First-principles data

crystal; symmetry; case; theory; result
TaMo3S8; P-6m2; -1% biaxial strain in the (0001) plane; PBE+D3(BJ); "near-Fermi-level density of states (DOS, window half-width ≈ 0.4 eV) 0.174 states/eV per atom; strain energy per atom 3.319 meV per atom; average in-plane stress (tensile positive) -2.940 GPa"
CdTiPAs; R3m; +1% biaxial strain in the (0001) plane; GGA-PBEsol; "lattice constant a 4.239 Å; c-axis length 18.64 Å; theoretical density 4.572 g/cm³; mean nearest-neighbour distance 2.395 Å; shortest As–neighbor distance in the first coordination shell 2.517 Å; maximum distance from As to its first-shell neighbors 2.724 Å"